Calculated properties

TiS (P63/mmc), (10-11) surface, ending in half a plane of Ti over S by DFT (r2SCAN) => outer atoms move out from slab middle (Ti) -0.43 Å
(001)-oriented MnP-type PdSn surface, Sn termination above Pd by DFT (r2SCAN) => outer atoms move out from slab middle (Sn) -0.11 Å
(010)-oriented In$_{3}$AlN$_{4}$ surface (Cm, no. 8), In$_{3}$AlN$_{4}$ termination above In$_{3}$AlN$_{4}$ by DFT (r2SCAN) => outer atoms move out from slab middle (Al) -0.44 Å
(101)-oriented Sc$_{3}$RuSi$_{3}$ surface (Pnma, no. 62), Ru termination above ScSi by DFT (r2SCAN) => outer atoms move out from slab middle (Ru) -0.52 Å